r2SCAN + SOC gives ordered Cd0.2Zn0.8O (space group I-4m2) (remark: The undoped crystal's own electrons and holes change the coefficient by 10 μV/K or more up to 10¹⁸ per cm³ at 600 K and up to 10¹⁹ at 900 K, and the second set's often at heavier doping and lower temperature too. Those values, of which some even have their sign reversed, hang on the gap, and on giving electrons and holes the same relaxation time. r2SCAN usually makes a gap too narrow. HSE06 gives these bands a gap of 1.88 eV) a undoped carriers of each sign (600 K) of 5.2e+16 per cm³ and a undoped carriers of each sign (900 K) of 1e+18 per cm³.

r2SCAN + SOC predicts that Cd4Te3Se (space group P-43m) (remark: The undoped crystal's own electrons and holes change the coefficient by 10 μV/K or more up to 10¹⁸ per cm³ at 900 K, and the second set's often at heavier doping and lower temperature too. Those values hang on the gap, and on giving electrons and holes the same relaxation time. r2SCAN usually makes a gap too narrow. HSE06 gives these bands a gap of 1.17 eV) has a undoped carriers of each sign (600 K) of 3.6e+15 per cm³ and a undoped carriers of each sign (900 K) of 1.1e+17 per cm³.

HSE06 + SOC predicts that Ba4BiOSb (space group I4mm) has a undoped carriers of each sign (600 K) of 1.7e+16 per cm³ and a undoped carriers of each sign (900 K) of 3.5e+17 per cm³.

HSE06 + SOC gives ordered In0.25Al0.75Sb (space group P-43m) a undoped carriers of each sign (600 K) of 1.1e+14 per cm³ and a undoped carriers of each sign (900 K) of 1.6e+16 per cm³.

r2SCAN + SOC gives DyNiSb (space group F-43m) (remark: The undoped crystal's own electrons and holes change the coefficient by 10 μV/K or more up to 10¹⁹ per cm³ at 600 K and up to 10²⁰ at 900 K, and the second set's often at heavier doping and lower temperature too. Those values hang on the gap, and on giving electrons and holes the same relaxation time. In the DFT code and without spin-orbit coupling, HSE06 gives these bands a gap of 0.45 eV) a undoped carriers of each sign (300 K) of 1.8e+16 per cm³, a undoped carriers of each sign (600 K) of 2.6e+18 per cm³ and a undoped carriers of each sign (900 K) of 1.7e+19 per cm³.

r2SCAN + SOC predicts that Ca3PbH2 (space group Cmcm) (remark: The undoped crystal's own electrons and holes change the coefficient by 10 μV/K or more up to 10¹⁸ per cm³ at 300 K, up to 10¹⁹ at 600 K and up to 10²⁰ at 900 K, and the second set's often at heavier doping and lower temperature too. Those values, of which some even have their sign reversed, hang on the gap, and on giving electrons and holes the same relaxation time. r2SCAN usually makes a gap too narrow. HSE06 gives these bands a gap of 0.26 eV) has a undoped carriers of each sign (300 K) of 4.7e+17 per cm³, a undoped carriers of each sign (600 K) of 6.2e+18 per cm³ and a undoped carriers of each sign (900 K) of 2.3e+19 per cm³.

HSE06 + SOC gives S2Sc2Te (space group Immm) a undoped carriers of each sign (900 K) of 8.3e+15 per cm³.

r2SCAN + SOC gives Hf2Pt4Sb4Ti (space group I-42m) (remark: The undoped crystal's own electrons and holes change the coefficient by 10 μV/K or more up to 10¹⁸ per cm³ at 900 K, and the second set's often at heavier doping and lower temperature too. Those values hang on the gap, and on giving electrons and holes the same relaxation time. HSE06 gives these bands a gap of 1.19 eV) a undoped carriers of each sign (600 K) of 1e+16 per cm³ and a undoped carriers of each sign (900 K) of 5.9e+17 per cm³.

HSE06 + SOC predicts that CaSb2Te4 (space group R-3m) has a undoped carriers of each sign (300 K) of 1.1e+14 per cm³, a undoped carriers of each sign (600 K) of 8.3e+16 per cm³ and a undoped carriers of each sign (900 K) of 1.2e+18 per cm³.

r2SCAN + SOC predicts that AuSnTm (space group F-43m) (remark: The undoped crystal's own electrons and holes change the coefficient by 10 μV/K or more up to 10²⁰ per cm³ at 300 K, up to 10²⁰ at 600 K and up to 10²⁰ at 900 K, and the second set's often at heavier doping and lower temperature too. Those values, of which some even have their sign reversed, hang on the overlap, and on giving electrons and holes the same relaxation time. r2SCAN can close a real gap. In the DFT code and without spin-orbit coupling, HSE06 gives these bands a gap of 0.19 eV) has a undoped carriers of each sign (300 K) of 4.4e+19 per cm³, a undoped carriers of each sign (600 K) of 7.9e+19 per cm³ and a undoped carriers of each sign (900 K) of 1.3e+20 per cm³.

HSE06 + SOC predicts that S5Sr2ZnZr (space group Cmc2_1) has a undoped carriers of each sign (900 K) of 2.6e+15 per cm³.

HSE06 + SOC predicts that AgAlSnTe4 (space group I-4) has a undoped carriers of each sign (600 K) of 1.8e+15 per cm³ and a undoped carriers of each sign (900 K) of 9.8e+16 per cm³.

HSE06 + SOC gives Ba2ZrTiS6 (space group R-3m) a undoped carriers of each sign (600 K) of 5.8e+16 per cm³ and a undoped carriers of each sign (900 K) of 1.1e+18 per cm³.

HSE06 + SOC predicts that As2Cs2Pd (space group Cmcm) has a undoped carriers of each sign (900 K) of 6e+16 per cm³.

r2SCAN + SOC predicts that vysotskite (palladium monosulfide) (remark: The undoped crystal's own electrons and holes change the coefficient by 10 μV/K or more up to 10¹⁹ per cm³ at 300 K, up to 10²⁰ at 600 K and up to 10²¹ at 900 K, and the second set's often at heavier doping and lower temperature too. Those values, of which some even have their sign reversed, hang on the gap, and on giving electrons and holes the same relaxation time. r2SCAN usually makes a gap too narrow. HSE06 gives these bands a gap of 0.87 eV) has a undoped carriers of each sign (300 K) of 1.4e+18 per cm³, a undoped carriers of each sign (600 K) of 2.3e+19 per cm³ and a undoped carriers of each sign (900 K) of 7.4e+19 per cm³.

HSE06 + SOC gives SrPtGe (space group P213) a undoped carriers of each sign (300 K) of 1.1e+21 per cm³, a undoped carriers of each sign (600 K) of 1.1e+21 per cm³ and a undoped carriers of each sign (900 K) of 1.2e+21 per cm³.